r²SCAN run on amorphous In-Ga oxide (In:Ga = 1:1), O atom (bonded to 3 Ga; 3.45 Å from the defect) at an O vacancy (charge 0; the missing O was bonded to 1 In and 2 Ga; nearest metals Ga at 1.5 Å, Ga at 1.7 Å, In at 2.3 Å, In at 3.5 Å and In at 3.6 Å) (remark: not checked against measurements; a learned potential made the glass; with the core hole its sign may differ) finished: initial-state O 1s core-level binding energy shift relative to the O average in the defect-free film = -0.48 eV, initial-state ΔBE(O 1s) vs. the same atom without the defect = 0.01 eV
r2SCAN with half a core hole run on a-GaZnO (Ga:Zn = 1:5), O atom (of a hydroxyl; neighbours Zn at 1.92 Å (which has 4 O), Zn at 2.07 Å (4 O), Zn at 2.09 Å (4 O); H at 0.997 Å; 1.0 Å from the defect) at interstitial H (charge +1; as a hydroxyl; nearest metals Zn at 2.3 Å, Zn at 2.4 Å, Zn at 2.5 Å, Zn at 2.7 Å and Zn at 3.0 Å) (remark: such values missed their lab check; a learned potential made the glass) finished: shift in the O K-edge absorption threshold with respect to the same atom without the defect = 2.09 eV, O K-edge absorption centroid shift relative to the same atom without the defect = 1.72 eV
r²SCAN run on a-GaZnO (Ga:Zn = 1:2), O atom (bonded to 2 Ga and 1 Zn; 3.61 Å from the defect) (the lower in shift of 2 such) at an O vacancy (charge +2; the missing O was bonded to 4 Zn; nearest metals Zn at 2.2 Å, Zn at 2.6 Å, Zn at 2.8 Å, Ga at 3.1 Å and Zn at 3.3 Å) (remark: not checked against measurements; a learned potential made the glass; includes a lasting rearrangement of the glass; without the cell's charged background, about 0.2 eV higher per unit of positive charge; with the core hole its sign may differ) finished: initial-state O 1s core-level binding energy shift relative to the O average in the defect-free film = -0.25 eV, initial-state ΔBE(O 1s) vs. the same atom without the defect = 0.01 eV
PBEsol on r2SCAN geometries run on Ir1 Si1 in Pnma, Sn hopping between interstitial positions, axes b < a < c (remark: not checked against measurements) finished: diffusion barrier along [010] = 2.18 eV, 3D migration barrier = 2.58 eV, dissolution energy of Sn at the rate-limiting saddle point (reference: bulk tin) = 5.18 eV
ωB97M-V//r2SCAN+rVV10 run on bare GaP(110) surface, etch step *GaCl + HCl(g) → *GaCl-Cl + H (on 1 P), where Cl is shared with Ga (HCl splitting its H-Cl bond; once the site has reacted with 1 HCl), 1.25 nm² cell (remark: not checked against measurements; a higher saddle may lie on the way; the saddle covers only a later part of the step) finished: activation barrier from the start of the path = 1.10 eV, transition state energy with respect to the separated reactants = -0.51 eV
rev-vdW-DF2 run on the reaction SiCl4* → SiCl3* + Cl* on Si-terminated tetragonal WSi2(112) precovered with 9.6 CO per nm², 1.24 nm² cell (remark: this method missed its lab check on clean surfaces' barriers; the layer has a lower arrangement that the search missed; the barrier may be too high, as the path starts above the reactants' lowest state; the surface itself rearranges; counts from the reactant's rearranged layer; the top may be too high, as its layer is in a higher form than the reactant's; the search may have missed a lower arrangement of the layer; may include a further rebuilding of the surface; the layer is metastable; the barrier may be too low, as DFT didn't follow the whole path) finished: transition-state energy relative to the gas-phase reactant = 1.29 eV
HSE06 ΔSCF on r2SCAN+rVV10 geometries run on bare monoclinic HfO2(-111), Ta atom (bonded to 5 N, and to O of the surface) of intact adsorbed Ta(NMe2)5, coverage 0.76 per nm² (remark: not checked against measurements; partly dissociated, with a bond stretched by over 18%; less sure for a transition metal in a compound) finished: core-level shift ΔEB of Ta 4f7/2 referenced to Ta bonded to 5 N in isolated PDMAT molecules = 1.04 eV
r²SCAN run on amorphous In-Ga-Zn-O (In:Ga:Zn = 10:1:1), O atom (bonded to 3 In and 1 Ga; 2.88 Å from the defect) at an O vacancy (charge 0; the missing O was bonded to 3 In and 1 Ga; nearest metals Ga at 1.5 Å, In at 2.2 Å, In at 2.2 Å, In at 2.8 Å and In at 3.6 Å) (remark: not checked against measurements; a learned potential made the glass; the structure isn't a minimum in HSE06; includes a lasting rearrangement of the glass; with the core hole its sign may differ) finished: initial-state O 1s core-level binding energy shift relative to the O average in the defect-free film = -0.01 eV, initial-state ΔBE(O 1s) vs. the same atom without the defect = -0.10 eV